H-decorated P_Si near the interface of a HfO2/SiO2 stack on Si0.75Ge0.25(001) strained to the Si lattice, 2.1 Å into the Si0.75Ge0.25 from interface 1, its upper (001) face against SiO2 by DFT-HSE06 (remark: one site in one model; includes a wider rearrangement of the stack; not checked against measurements) → reaction energy ΔE of passivation by atom exchange with H2 molecules, for a Fermi level in the middle of the Si0.75Ge0.25 band gap (ΔE < 0 if exothermic) -0.66 eV
gas-phase dissociative electron attachment e⁻ + triaz → CH3CHNNNCH(CH3)2 + CH3⁻, parent molecule: the neutral radical of the 1,3-diisopropyltriazenido ligand by CCSD(T)//ωB97X-D3(BJ) (remark: not checked against measurements) → E_th (thermochemical, 0 K) 1.04 eV
a-InGaZnO (In:Ga:Zn = 5:1:6) with one O atom replaced by F, site mean by HISS (remark: a learned potential made the glass; not checked against measurements; a lower hop is often missed; one hop doesn't show how mobile it is) → minimum single-hop activation energy for F migration, q = +1 1.78 eV
a single Re adatom on monolayer 1T-ZrS2 by DFT-PBEsol (remark: the same calculation in r2SCAN+rVV10 missed its lab check on metal adatoms) → adsorption energy relative to the free atom (negative = bound) -5.670 eV